Calculated properties

Co2MnSi (Imm2) / r2SCAN / density: 7.37 g/cm³ / energy above competing phases: 198 meV/atom / cohesive energy: 4.61 eV/atom / states at Fermi level: 0.51 per eV per atom
Mg4In2Ga5 (P2/m) / r2SCAN / density: 5.12 g/cm³ / energy above competing phases: 64 meV/atom / cohesive energy: 2.44 eV/atom / states at Fermi level: 0.35 per eV per atom
Ba3FeSbO7 (Cmcm) / r2SCAN / density: 6.55 g/cm³ / energy above competing phases: -27 meV/atom / cohesive energy: 5.23 eV/atom
NiAs-type CrSe (P63/mmc) / r2SCAN / density: 5.65 g/cm³ / energy above competing phases: 38 meV/atom / cohesive energy: 3.69 eV/atom / states at Fermi level: 0.32 per eV per atom [experiment: density 6.1 g/cm³]